rev-vdW-DF2//r2SCAN+rVV10 run on amorphous WO3 slab with a surface OH density of 4.1 per nm², modeling the native oxide on tungsten, reaction O-H* + Hf(OiPr)4 → O-Hf(OiPr)3* + iPrOH (Hf(OiPr)4 = tetraisopropoxohafnium), 1.46 nm² cell (remark: not checked against measurements; one patch of a glass that a learned potential made; other bonds change too) finished: reaction energy from the separated reactants to the adsorbed products = -2.50 eV, ΔE_r for non-interacting reactants going to non-interacting products = -1.38 eV, reaction energy for desorption of the gaseous product = 1.11 eV
r2SCAN+rVV10//rev-vdW-DF2 run on *CH3 → *CH2 + *H on CoSi2(111) (Si-terminated) (remark: not checked against measurements) finished: reaction energy for separately adsorbed reactants and products = 0.25 eV
r2SCAN+rVV10//rev-vdW-DF2 run on CH3N(CH2)CH2CH2N(CH3)CH3* dissociation into CH3N(CH3)CH2CH2NCH3* and CH2* on the Ni/Si-terminated NiSi(111) surface (remark: not checked against measurements) finished: reaction energy for separately adsorbed reactants and products = -1.03 eV
RPBE//rev-vdW-DF2 run on reaction Ru(cymene)* → Ru(cyclo[C(C(CH3)2)CHCHC(CH3)CHCH])* + H* on Ru(10-11), cymene: p-cymene (remark: this method puts whole depositions too far uphill) finished: reaction energy for separately adsorbed reactants and products = 0.18 eV
r2SCAN+rVV10 run on amorphous AlOF, ligand transfer F* + Hacac → acac* + HF, which hands acac to a top Al atom (originally bonded to 4 F and 2 O), 1.39 nm² cell (remark: not checked against measurements; one site of one small amorphous model; other bonds change too; the starting site has a lower form) finished: reaction energy with products still adsorbed, relative to the separated reactants = 0.55 eV
r2SCAN+rVV10//rev-vdW-DF2 run on reaction Ru(cyclo[C(CHCH3)CHCHCHCH])* → Ru* + cyclo[C(CHCH3)CHCHCHCH]* on Ru/Si-terminated CsCl-type RuSi(110) (remark: this method puts whole depositions too far uphill) finished: reaction energy for separately adsorbed reactants and products = 1.38 eV
ωB97M-V//r2SCAN+rVV10 run on hydroxylated ZnO (wurtzite) (0001), 5.6 bridging OH/nm^2, reaction O-H* + O-GaEt2* → (O)2GaEt* + C2H6 (later ligand exchange; following O-H* + GaEt3 → O-GaEt2* + C2H6; the grafted Ga is bonded to one O and one OH of the surface), 1.08 nm² cell (remark: not checked against measurements; the polar slab has an unscreened field) finished: ΔE_r at the best site identified, products at infinite separation = 0.66 eV
r2SCAN+rVV10//rev-vdW-DF2 run on surface reaction Ta(CH3)3Cl(ads) + AlH3Cl(ads) → TaH(CH3)3Cl(ads) + AlH2Cl(ads) on Al-terminated Al3Ta(110) (remark: this method puts whole depositions too far uphill) finished: reaction energy for separately adsorbed reactants and products = -0.17 eV
RPBE//r2SCAN+rVV10 run on bare W(110), reaction thiophene → C4H3S* + H* (by C-H scission), 1.13 nm² cell (remark: not checked against measurements) finished: reaction energy from the separated reactants to the adsorbed products = -1.40 eV
optB88-vdW//rev-vdW-DF2 run on *SiCl2F → *SiClF + *Cl on NiSi2(111) (Si-terminated) (remark: not checked against measurements) finished: reaction energy for separately adsorbed reactants and products = 0.14 eV
RPBE//rev-vdW-DF2 run on the reaction Al(CH3CH(CH2)CH3)3* + Ti(N(CH3)2)2Cl2* → Al(CH3CH(CH2)CH3)3Cl* + Ti(N(CH3)2)2Cl* on Al-terminated γ-TiAl(110) (remark: this method puts whole depositions too far uphill) finished: reaction energy for separately adsorbed reactants and products = -0.36 eV
r2SCAN+rVV10 run on clean Cu(110), reaction aniline → NHPh* + H* (by N-H scission), 1.08 nm² cell (remark: not checked against measurements) finished: reaction energy from the separated reactants to the adsorbed products, with the surface annealed = -1.65 eV
r2SCAN+rVV10//rev-vdW-DF2 run on the reaction AlH2(Cp)* → AlH2* + (Cp)* on Al-terminated θ-CuAl2(001) (remark: this method puts whole depositions too far uphill) finished: reaction energy for separately adsorbed reactants and products = 0.00 eV
HSE06-D3(BJ)//r2SCAN+rVV10 run on amorphous SiO2 with 4.1 OH per nm², reaction WF6 → WF5* + F* at a full inhibitor layer of acetic acid (bound by AcOH + OH* → C2H3O2* + H2O; 3.4 per nm²), 1.45 nm² cell (remark: not checked against measurements; one patch of a glass that a learned potential made; other bonds change too; the slab has a lower form) finished: reaction energy from the separated reactants to the adsorbed products = -0.14 eV
r2SCAN+rVV10//rev-vdW-DF2 run on Al(CH3CH(CH2)CH3)2* + RhCl3* → Al(CH3CH(CH2)CH3)2Cl* + RhCl2* on the Al/Rh-terminated RhAl(110) surface (remark: this method puts whole depositions too far uphill; an adsorbate has partly split) finished: reaction energy for separately adsorbed reactants and products = -0.84 eV
rev-vdW-DF2 run on reaction Co(acac)2* + H* → Co(acac)* + Hacac* on Co/Si-terminated CoSi(100), Hacac: acetylacetone (enol), acac: acetylacetonate (remark: this method puts whole depositions too far uphill) finished: reaction energy for separately adsorbed reactants and products = -0.37 eV